Calculated properties

1. trigonal Cu2In3 (P-3m1): DFT-PBEsol formation energy 0.0 eV per atom
2. rhombohedral KSmS2 (R-3m): Boltzmann equation in r2SCAN share of the lattice thermal conductivity that is tunnelling between modes at 300 K by the Boltzmann equation in r2SCAN 1.90 %, ratio of the best direction's lattice thermal conductivity to the worst's at 300 K by the Boltzmann equation in r2SCAN 2.18, lattice thermal conductivity in its worst direction at 300 K by the Boltzmann equation in r2SCAN 2.28 W/(m K), mean width of the phonons, as a share of their frequency, at 300 K by the Boltzmann equation in r2SCAN 1.74 %, mean lattice thermal conductivity at 300 K by the Boltzmann equation in r2SCAN 4.07 W/(m K), mean lattice thermal conductivity in r2SCAN at 300 K in grains of 20 nm 1.9 W/(m K)
3. In2GeTe (I-42d): HSE06+D3 highest vibration at Γ, without the longitudinal shift, in HSE06 259 cm⁻¹
4. tetragonal Fe6AlGe (P4/mmm): phonons alone in PBEsol, with the spins held in order, at 300 K phonon-limited mean free path of electrons at 300 K 23.3 nm, phonon-limited resistivity at 300 K 17.92 μΩ cm